Simulation summary

compound & case & theory & remark & BE(Si 2p) − mean BE(Si 2p inside defect-free Si) [eV] \\
\hline
SiO2 on (111) silicon & Si atom (bonded to 3 O at 1.63 to 1.64 Å and 1 Si at 2.38 Å; 1.4 Å from the defect's centre; 2.4 Å into the amorphous SiO2 from the interface) at an O vacancy (charge 0; 2.2 Å into the amorphous SiO2 from the interface) in a stack & r²SCAN ΔSCF on HSE06 geometries & atoms' shifts narrowly missed their lab check; one small model of the interface; the frozen core made Si's shifts 12% too large in test molecules; includes this model's interface dipole & 2.91 \\